Calculated properties

Ca4PdAg (P4/mcc, No. 124) by HSEsol -> density of electronic states g(E) within roughly 0.4 eV on either side of the Fermi level 0.559 states/eV per atom
lithium niobite (P63/mmc, No. 194), Mn-on-Li substitution, 12.5% Mn by HSE06 -> computed largest gap near E_F 2.082 eV, computed E_LUMO − E_HOMO 0.000 eV, total magnetization of the cell 4 μB, max. atomic spin moment m_s 4.332 μB
CoPt2Ni (R-3m), (11-20) surface, 5.3 Å film by r2SCAN -> density of electronic states g(E) within roughly 0.2 eV on either side of the Fermi level 0.764 states/eV per atom, spin polarization near E_F -60.28 %, max. atomic spin moment m_s 2.222 μB
Cd2Zn6S5Se3 (P3m1, No. 156), neutral S vacancy (site 3 of 5), 48-atom cell, from the pure elements by PBEsol+D3 (remark: doubtful: it includes the strain energy of another functional's geometry) -> formation energy 4.57 eV
Mn2FeSn (Cmcm) by PBEsol -> density of electronic states g(E) within roughly 0.4 eV on either side of the Fermi level 0.866 states/eV per atom, spin polarization near E_F 19.55 %, max. atomic spin moment m_s 1.721 μB, mixing energy relative to Mn3Sn and Fe3Sn in the P63/mmc structure -15.77 meV per atom
Fe8Co2Ni5Pt (I-42m, No. 121), middle pair by r²SCAN+rVV10 -> density of electronic states g(E) within roughly 0.4 eV on either side of the Fermi level 0.731 states/eV per atom, spin polarization near E_F -63.13 %, total magnetization of the cell 61.05 μB, max. atomic spin moment m_s 3.091 μB
MgAs2, (001) film, about 8 Å thick by r2SCAN -> E_vac − E_CBM 3.34 eV
NbPd3Zn2 (P4/mmm, No. 123), Mo-on-Nb substitution, 1 in 4 by r²SCAN+SOC -> density of electronic states g(E) within roughly 0.4 eV on either side of the Fermi level 0.404 states/eV per atom
Sr2IrNi (R3m, No. 160) by PBEsol -> density of electronic states g(E) within roughly 0.4 eV on either side of the Fermi level 1.180 states/eV per atom
YTlSSe(11-20) surface (P63mc, No. 186), 8.0 Å film by r²SCAN+SOC (remark: doubtful: it includes the strain energy of another functional's geometry) -> surface formation energy 0.60 J m⁻²
Ag2Cu (P4/nmm) by PET-MAD-S 1.6 (machine-learned potential) -> ΔE_f 0.05 eV per atom
TiVAs (P4/nmm, No. 129) by HSE06 -> computed VBM–CBM gap 0.00 eV
Sc8C4N (R-3m, No. 166) by r²SCAN+D3(BJ)-ATM (remark: doubtful: the average over energy may be far from the value at the Fermi level itself, and can even change the other way) -> density of electronic states g(E) within roughly 0.4 eV on either side of the Fermi level 0.507 states/eV per atom
ordered Ta1.5Nb0.5Mo(110) surface (P4/mmm, No. 123), 6.8 Å film by r²SCAN+SOC (remark: doubtful: it includes the strain energy of another functional's geometry) -> surface formation energy 2.76 J m⁻²
Ag3Te2 (P-421m), (001) surface, 15.4 Å film by BLYP -> electron work function 4.71 eV
Ti3AgS6 (P-31c, No. 163), P-on-S substitution, 1 in 24 by HSE06 -> energy of substitution 1.38 eV